With HSE, we obtain for a free-standing 2D crystal of ScOBr an electron affinity χ of 3.2 eV.
With r2SCAN+D4, we obtain for Cl substituting for S in Hg2ZnSTe2 (space group I-4m2) (1 in 5) (remark: doubtful) a substitution energy E_sub of -0.2 eV.
With Stillinger-Weber (force field), we obtain for ZnCd₄S₄Te (space group I4̄m2) a polycrystalline shear modulus in the Voigt-Reuss-Hill approximation of 30.24 GPa, a Hill-averaged Young's modulus of 78.16 GPa, an elastic stiffness c11 of 113.7 GPa, an elastic stiffness c12 of 34.25 GPa, an elastic stiffness c13 of 44.31 GPa and an elastic stiffness c33 of 92.71 GPa.
Calculations on In_Tl in Tl₂PdF₆ (space group P3̄m1) (1 of 6 replaced) with optB88-vdW (remark: doubtful: it includes the strain energy of another functional's geometry) yield a substitution energy E_sub of 0.3 eV.
Calculations on Nb₉Ta₂ (space group C2/m) with r2SCAN+SOC yield an electronic DOS in a window of about ±0.4 eV centered on the Fermi energy of 1.364 states/eV per atom.
Calculations on Al_As (site 2 of 2) in Y₈GeAs₄S₃ (space group R3̄m) (1 of 8 replaced) with r²SCAN yield a substitution energy E_sub of 4.0 eV.
With SCAN+rVV10, we obtain for Xeᵢ⁰ in ZrHfGe₂As₂ (space group P4mm) (24 atoms/cell) an electronic DOS in a window of about ±0.4 eV centered on the Fermi energy of 0.291 states/eV per atom.
Calculations on Hf8CN5 (space group P1) with r²SCAN yield an a of 4.536 angstrom, a b-axis length of 5.577 angstrom and a c of 8.494 angstrom.
With GGA-PBEsol, we obtain for AlNbTi (112̄0) (space group P6₃/mmc) (9.2-Å-thick slab) a vacuum work function of 4.6 eV.
Calculations on Si_B (next to 3 As and 1 P) in In₃B₃P₅As (space group P3m1) (1 of 9 replaced) with AM05 (remark: doubtful: it includes the strain energy of another functional's geometry) yield a substitution energy E_sub of -0.4 eV.
Calculations on Cd_Mg (next to 4 Mg and 12 Zn) in Zn₈TiMg₃ (space group P3m1) (1 of 9 replaced) with rev-vdW-DF2 yield an electronic DOS in a window of about ±0.4 eV centered on the Fermi energy of 0.518 states/eV per atom.
With HSE, we obtain for the (001) surface of MnTiO3 (space group Pnma) (10.2 Å film) (remark: not the ground state) a maximum local spin moment of 4.573 μB.
With optPBE-vdW, we obtain for Bi_Se (site 4 of 4) in Pt₄SSe₄Te₃ (space group P1) (1 of 8 replaced) (remark: doubtful: the average over energy may be far from the value at the Fermi level itself, and can even change the other way) an electronic DOS in a window of about ±0.4 eV centered on the Fermi energy of 0.356 states/eV per atom.
Calculations on Mo₂TiSi₆ (space group C222) with r²SCAN yield an electronic DOS in a window of about ±0.4 eV centered on the Fermi energy of 0.331 states/eV per atom.
With HSE12, we obtain for Ge₇Si₄C (space group Cm) an electronic DOS in a window of about ±0.4 eV centered on the Fermi energy of 0.027 states/eV per atom.
With LDA, we obtain for the (100) surface of Zr2InAl (space group I-4m2) (4.1 Å film) a vacuum work function of 4.1 eV.